When orthorhombic ScNiAs (Pnma) is calculated with r2SCAN, the L* value is 75, the colour parameter a* is 1, the CIE b* is 2 and the C*<sub>ab</sub> is 3.
We ran r2SCAN on monoclinic Ca<sub>4</sub>RhCu (C2/c) and found that its L* value is 80, its colour parameter a* is -1, its CIE b* is 10 and its C*<sub>ab</sub> is 10.
We ran r2SCAN on tetragonal Y<sub>2</sub>NbIr<sub>4</sub>Ga<sub>3</sub> (P-4m2) and found that its L* value is 75, its colour parameter a* is 0.00, its CIE b* is -1 and its C*<sub>ab</sub> is 1.
We ran r2SCAN+rVV10 on orthorhombic P (Pmna) and found that its L* value is 65, its colour parameter a* is 0.00, its CIE b* is 0.00 and its C*<sub>ab</sub> is 0.00.
We ran r2SCAN on orthorhombic FeNi<sub>4</sub>Cu (Pmmm) and found that its L* value is 85, its colour parameter a* is -1, its CIE b* is 3 and its C*<sub>ab</sub> is 3.
We ran r2SCAN on monoclinic Ag<sub>8</sub>InGa<sub>2</sub> (C2/m) and found that its L* value is 90, its colour parameter a* is -1, its CIE b* is 5 and its C*<sub>ab</sub> is 5.
When tetragonal Ca<sub>2</sub>YCu (P4mm) is calculated with r2SCAN, the L* value is 82, the colour parameter a* is 3, the CIE b* is 11 and the C*<sub>ab</sub> is 12.
When tetragonal SrCoP (P4/nmm) is calculated with r2SCAN+rVV10, the L* value is 70, the colour parameter a* is 3, the CIE b* is 2 and the C*<sub>ab</sub> is 4.
We ran r2SCAN on tetragonal Mn<sub>2</sub>RhSi (I-4m2) and found that its L* value is 78, its colour parameter a* is 0.00, its CIE b* is 1 and its C*<sub>ab</sub> is 1.
We ran r2SCAN on hexagonal CaCdGe (P-62m) and found that its L* value is 82, its colour parameter a* is 1, its CIE b* is 3 and its C*<sub>ab</sub> is 3.
We ran r2SCAN on Nb6VRh (Pm-3) and found that its L* value is 86, its colour parameter a* is -1, its CIE b* is 3 and its C*<sub>ab</sub> is 3.
When orthorhombic AgGaAl<sub>14</sub> (Amm2) is calculated with r2SCAN, the L* value is 96, the colour parameter a* is 0.00, the CIE b* is 0.00 and the C*<sub>ab</sub> is 0.00.
We ran r2SCAN on tetragonal Fe<sub>4</sub>Pd<sub>5</sub>Ag (P4/mmm) and found that its L* value is 81, its colour parameter a* is 1, its CIE b* is 3 and its C*<sub>ab</sub> is 3.
When Pd7BiSb2 (I4/mmm) is calculated with r2SCAN, the L* value is 80, the colour parameter a* is 1, the CIE b* is 6 and the C*<sub>ab</sub> is 6.
When Sc2H4S (R-3m) is calculated with r2SCAN, the L* value is 60, the colour parameter a* is -1, the CIE b* is -1 and the C*<sub>ab</sub> is 2.
We ran r2SCAN on YCo4Ga (F-43m) and found that its L* value is 81, its colour parameter a* is -3, its CIE b* is 4 and its C*<sub>ab</sub> is 5.
We ran r2SCAN on tetragonal ScCuIn<sub>2</sub> (I4/mmm) and found that its L* value is 82, its colour parameter a* is -3, its CIE b* is 2 and its C*<sub>ab</sub> is 3.
We ran r2SCAN on tetragonal CuAu<sub>5</sub>Si (P4/mmm) and found that its L* value is 87, its colour parameter a* is 3, its CIE b* is 15 and its C*<sub>ab</sub> is 15.
We ran r2SCAN on orthorhombic La<sub>2</sub>Mg<sub>4</sub>NiPd (Amm2) and found that its L* value is 84, its colour parameter a* is -2, its CIE b* is 5 and its C*<sub>ab</sub> is 5.
When cubic Ti<sub>2</sub>Ni (Fd-3m) is calculated with r2SCAN, the L* value is 78, the colour parameter a* is 0.00, the CIE b* is -3 and the C*<sub>ab</sub> is 3.
When hexagonal LiPd<sub>6</sub>Si<sub>4</sub> (P-6m2) is calculated with r2SCAN, the L* value is 74, the colour parameter a* is 3, the CIE b* is -3 and the C*<sub>ab</sub> is 4.
We ran r2SCAN on Ti3NbGa2N2 (P3m1) and found that its L* value is 79, its colour parameter a* is -5, its CIE b* is 2 and its C*<sub>ab</sub> is 5.
When rhombohedral NaCu<sub>4</sub>Sb<sub>2</sub> (R-3m) is calculated with r2SCAN, the L* value is 72, the colour parameter a* is -1, the CIE b* is 0.00 and the C*<sub>ab</sub> is 1.
We ran r2SCAN on CuTaS2 (P63mc) and found that its L* value is 71, its colour parameter a* is -2, its CIE b* is 7 and its C*<sub>ab</sub> is 7.